Computed values

| Formula | System | Method | Remark | Result |
|---|---|---|---|---|
| substitutional Ge on the Ga site near the interface of Si3N4 on the polar faces of GaN | Ga-face GaN(0001)/Si3N4, interface no. 1, 3.2 Å on the GaN side | hybrid DFT (HSE06) | one site in one model; one charge is only metastable; this method missed its lab check | transition level above valence band of GaN (+1/0) 3.63 eV; transition level above valence band of GaN (+1/-1) 3.39 eV |
| interstitial O near the interface of Al2O3 on GaN(0001) | 0.1 Å into the amorphous Al2O3 from interface 2, the N face, (000-1), of GaN against Al2O3, bonded to 3 Al at charge 0, bonded to 3 Al at charge -2 | DFT (r2SCAN) | one site in one model; includes a wider rearrangement of the stack; the defect moves or rebonds away from this site; not converged with the cell's size; its depth differs with its charge; the same calculation in HSE06 missed its lab check | transition level above valence band of GaN (0/-2) 0.83 eV |
| S_N substitutional at a three-Ga-backed N dangling-bond site near a SiO2/polar-face GaN interface | N-face GaN(000-1)/SiO2, interface no. 2, 1.1 Å on the GaN side | TASK | one site in one model; one charge is only metastable; the carrier is trapped on other atoms nearby; the same calculation in HSE06 missed its lab check | transition level above valence band of GaN (+2/+1) -1.19 eV; transition level above valence band of GaN (+1/0) -0.16 eV |
| V_O near the HfO2/GaN(0001) interface | a-HfO2/GaN(0001) Ga-face, interface 1, 0.8 Å into the a-HfO2 | HISS | one site in one model; a metastable level in HSE06; includes a wider rearrangement of the stack; the same calculation in HSE06 missed its lab check | transition level above valence band of GaN (+1/0) 2.44 eV |
| a Ga vacancy near the interface of pseudomorphic Al0.25Ga0.75N on GaN(0001) | 4.2 Å into the Al0.25Ga0.75N from interface 1, the Ga face, (0001), of GaN against Al0.25Ga0.75N, at a site bonded to 4 N | TASK | one site in one model; the same calculation in HSE06 missed its lab check | transition level above valence band of GaN (0/-1) 0.88 eV; transition level above valence band of GaN (-1/-2) 1.27 eV; transition level above valence band of GaN (-2/-3) 1.68 eV |
| Al-vacancy defect near the interface of pseudomorphically strained Al0.5Ga0.5N on GaN(0001) | 1.0 Å deep in Al0.5Ga0.5N, from interface 2 (N-polar (000-1) GaN against Al0.5Ga0.5N), 4-fold N coordinated | hybrid DFT (HSE06) | one site in one model; a metastable level; a broken-symmetry spin state; this method missed its lab check | transition level above valence band of GaN (+1/0) 0.63 eV; transition level below conduction band of GaN (+1/0) 2.58 eV; transition level above valence band of Al0.5Ga0.5N (+1/0) 1.00 eV; transition level below conduction band of Al0.5Ga0.5N (+1/0) 3.15 eV |
| a Ga vacancy near the interface of Al2SiO5 on GaN(0001) | 1.5 Å into the GaN from interface 2, the N face, (000-1), of GaN against Al2SiO5, at a site bonded to 4 N | hybrid DFT (HSE06) | one site in one model; the defect moves or rebonds away from this site; this method missed its lab check | transition level above valence band of GaN (+2/+1) 1.84 eV; transition level below conduction band of GaN (+2/+1) 1.37 eV; transition level above valence band of amorphous Al2SiO5 (+2/+1) 2.79 eV; transition level below conduction band of amorphous Al2SiO5 (+2/+1) 2.92 eV; transition level above valence band of GaN (+1/-1) 1.87 eV; transition level below conduction band of GaN (+1/-1) 1.35 eV |